First-principles data

Within PBEsol, AlGaN2 (space group #160) (+1.5% uniaxial strain parallel to [11-20]) is found to have a volume of 11.0 Å^3/atom. Within PBEsol, Cu3NaO2 (space group #166) (P = 2.5 GPa) is found to have a volume of 13.9 Å^3/atom.